First-principles data

C3 Ta2 Ti1 (space group Immm, No. 71) by SG4 → DOS near EF (about ±0.2 eV) 0.298 states/eV per atom
Hf1 Ti2 (space group P-62m, No. 189) by r2SCAN → DOS near EF (about ±0.2 eV) 0.821 states/eV per atom
Co1 Rh2 Ta1 (space group P4/mmm, No. 123) by HSE06 → DOS near EF (about ±0.2 eV) 0.344 states/eV per atom, average Fermi velocity 5.814 10⁵ m/s, Hill shear modulus 166.9 GPa, Hill-averaged Young's modulus 419.2 GPa, single-crystal elastic constant C11 447.0 GPa, single-crystal elastic constant C12 190.0 GPa
MnPt3 (space group Pm-3m), on the lattice of MnFe3 by PBEsol → DOS near EF (about ±0.2 eV) 1.036 states/eV per atom, average Fermi velocity 4.337 10⁵ m/s, maximum local spin moment 0.001 μ_B, spin polarization P close to the Fermi level 43.51 %; vs lab value: unstrained MnPt3 (Cu3Au type, Pm-3m): ordered moment = 3.6 μB (for Mn, 77 K, neutron diffraction and magnetization)